* clean AlN(10-10), surface Al atom (bonded to 3 N, and to N of the adsorbate; 0.1 Å above the adsorbate-free surface's top heavy atom; one of 2 alike) beside intact adsorbed Hf(NMe2)4, surface coverage 0.59 nm⁻²: HSE06 ΔSCF on r²SCAN+rVV10 geometries (remark: its lab check passed, but had no case like this; partly dissociated, with a bond stretched by over 18%; its calibration, in a metal, may not carry over) Al 2p3/2 binding energy (referenced to the vacuum level of the adsorbate-free surface, calibrated to one measured line) 77.28 eV
* hydroxylated α-Al₂O₃(1-102) substrate with 4.1 × 10¹⁴ terminal and 4.1 × 10¹⁴ bridging OH groups per cm², surface Al atom (bonded to 6 O; 1.7 Å below the adsorbate-free surface's top heavy atom) beside reacted HCl (split into Cl (on Al) and H (on O)), surface coverage 0.82 nm⁻²: HSE06 ΔSCF on r²SCAN+rVV10 geometries (remark: its lab check passed, but had no case like this; its calibration, in a metal, may not carry over; other products may be lower) Al 2p3/2 binding energy (referenced to the vacuum level of the adsorbate-free surface, calibrated to one measured line) 79.16 eV
* adsorbate-free Al (111) facet, surface Al atom (bonded to 7 Al, and to C of the adsorbate; 0.2 Å above the adsorbate-free surface's top heavy atom) beside intact adsorbed CO2, surface coverage 0.91 nm⁻²: PBEsol ΔSCF on r²SCAN+rVV10 geometries (remark: its lab check passed, but had no case like this; at best metastable, as a reacted form is lower) EB(Al 2p3/2) (EF = 0, calibrated to one experimental line) 72.67 eV, ΔBE(Al 2p3/2) vs. the substrate peak 0.03 eV